Within ωB97M-V with measured sublimation enthalpies and rev-vdW-DF2's formation energy of the solid, the reaction Ta(CH3O)5(g) + 3 Al(CH3)3(g) → Al3Ta(s) + 3/2 CH3OH(g) + 7/2 CO(g) + 9 CH4(g) (remark: this method missed its lab check) is found to have a ΔH(298 K) of reaction of 1.00 eV.